Simulation summary

1. beryllium sulfide (BeS) (P-3m1): r2SCAN+D3(BJ) conduction-band effective mass 0.51 m₀